At the rev-vdW-DF2//r2SCAN+rVV10 level, the reaction C5HF6O2* + H2 → Hhfac + H* at a full inhibitor layer of hexafluoroacetylacetone (enol) (bound by Hhfac + OH* → C5HO2F6* + H2O; 0.7 per nm²) on SiOCH model surface of methylated a-SiO₂ (2.8 Si-CH₃/nm², 1.4 OH/nm²) (1.45 nm² supercell) (remark: r2SCAN+rVV10 missed its lab check on layers' densities and losses; one patch of a glass that a learned potential made; the slab may have a lower form) shows an activation barrier relative to the adsorbed state of 1.60 eV, an apparent barrier (transition state vs. separated reactants) of 1.55 eV, a ΔE, separated reactants → adsorbed products of 0.29 eV, a ΔE_rxn (separated reactants → separated products) of 0.77 eV and an energy required to desorb the gaseous product of 0.48 eV.